Calculated properties

ordered Mg0.5Cd0.5Te [#8], (010) face, thickness t = 4.6 Å by DFT (r2SCAN) => electron affinity 3.07 eV
YAgSnTe3 [#11], (110) face, thickness t = 7.6 Å by DFT-PBEsol => electron affinity 3.97 eV
BiSbTe2Se, two-dimensional structure by PBE0@PBE => electron affinity 4.23 eV
RbCrSe2 [#166], (11-20) face, thickness t = 7.6 Å by mBEEF => electron affinity 3.23 eV
β-Co2As2O7, (110) face, thickness t = 5.0 Å by r²SCAN+rVV10 => electron affinity 4.96 eV
BaAl2Te4 [P4/nbm], (100) surface, 4.2 Å film by DFT-PBEsol => electron affinity 3.21 eV
NaAlP2Se6 [#5], two-dimensional structure, 3-layer stack by r²SCAN+D3(BJ) => electron affinity 3.86 eV
Bi2SSeI2, point defect Te_I (site 2 of 2) in a sheet, substituted fraction x = 1/12 by DFT (r2SCAN) (remark: doubtful) => electron affinity 6.06 eV
SrLaGaO4 [#107], (100) face, thickness t = 7.7 Å by DFT-PBEsol => electron affinity 1.77 eV
Cs2KIrH6 [#225], (110) face, thickness t = 9.3 Å by MGGAC => electron affinity 0.92 eV
Cs3RbNa2As2 [#156], (11-20) face, thickness t = 5.4 Å by DFT-PBEsol => electron affinity 1.91 eV
CaMnOS [#36], (100) face, thickness t = 7.5 Å by HISS (remark: not the ground state; doubtful: the cells may differ in a second way, such as a distortion that only some of them made, so their differences needn't come from the stated change) => electron affinity 1.83 eV